Calculated properties

When CaIn₂Pt [Cmcm] (r²SCAN geometry, a < c < b setting) is calculated with GGA-PBEsol, the (ρ₀λ)_a, constant mean free path is 15.1 ×10⁻¹⁶ Ω m², the resistivity–mean free path product for transport along b, constant-λ approximation is 21.0 ×10⁻¹⁶ Ω m², the (ρ₀λ)_c, constant mean free path is 12.3 ×10⁻¹⁶ Ω m² and the ρ0λ from the directionally averaged conductivity in the constant-mean-free-path approximation is 15.4 ×10⁻¹⁶ Ω m².
When B₄LaRu₄ [P4₂/n] (r2SCAN-relaxed structure) is calculated with r2SCAN + spin-orbit coupling, the (ρ₀λ)_a, constant mean free path is 22.2 ×10⁻¹⁶ Ω m², the (ρ₀λ)_c, constant mean free path is 14.3 ×10⁻¹⁶ Ω m² and the ρ0λ from the directionally averaged conductivity in the constant-mean-free-path approximation is 18.7 ×10⁻¹⁶ Ω m².
When B33 PdZr (r²SCAN geometry, a < c < b setting) is calculated with HSE (remark: the lattice has imaginary phonons at 295 K in one or more functionals), the (ρ₀λ)_a, constant mean free path is 14.9 ×10⁻¹⁶ Ω m², the resistivity–mean free path product for transport along b, constant-λ approximation is 19.7 ×10⁻¹⁶ Ω m², the (ρ₀λ)_c, constant mean free path is 22.8 ×10⁻¹⁶ Ω m² and the ρ0λ from the directionally averaged conductivity in the constant-mean-free-path approximation is 18.5 ×10⁻¹⁶ Ω m².
When L21 Cu₂InZr (r2SCAN-relaxed structure) is calculated with HSE, the ρ₀λ product (constant mean free path approximation) is 13.3 ×10⁻¹⁶ Ω m².
We ran LAK on YPtAs [P63/mmc] (r2SCAN structure) and found that its (ρ₀λ)_a, constant mean free path is 44.1 ×10⁻¹⁶ Ω m², its (ρ₀λ)_c, constant mean free path is 22.2 ×10⁻¹⁶ Ω m² and its ρ0λ from the directionally averaged conductivity in the constant-mean-free-path approximation is 33.2 ×10⁻¹⁶ Ω m².
When CuSr [P6₃/mmc] (r2SCAN-relaxed structure) is calculated with LAK (remark: without dispersion, so weakly bound layers or chains may lie too far apart), the (ρ₀λ)_a, constant mean free path is 19.8 ×10⁻¹⁶ Ω m², the (ρ₀λ)_c, constant mean free path is 20.0 ×10⁻¹⁶ Ω m² and the ρ0λ from the directionally averaged conductivity in the constant-mean-free-path approximation is 19.8 ×10⁻¹⁶ Ω m².
When Sr5Sn3 [I4/mcm] (r2SCAN structure) is calculated with r2SCAN + spin-orbit coupling (remark: the structure isn't fully relaxed; its Fermi surface is small, so slight doping could change this greatly), the (ρ₀λ)_a, constant mean free path is 253 ×10⁻¹⁶ Ω m², the (ρ₀λ)_c, constant mean free path is 411 ×10⁻¹⁶ Ω m² and the ρ0λ from the directionally averaged conductivity in the constant-mean-free-path approximation is 290 ×10⁻¹⁶ Ω m².
When Ge₃Y [Cmcm] (r²SCAN meta-GGA geometry, axes labelled b, a, c from longest to shortest) is calculated with r²SCAN, the (ρ₀λ)_a, constant mean free path is 12.7 ×10⁻¹⁶ Ω m², the resistivity–mean free path product for transport along b, constant-λ approximation is 41.7 ×10⁻¹⁶ Ω m², the (ρ₀λ)_c, constant mean free path is 12.1 ×10⁻¹⁶ Ω m² and the ρ0λ from the directionally averaged conductivity in the constant-mean-free-path approximation is 16.2 ×10⁻¹⁶ Ω m².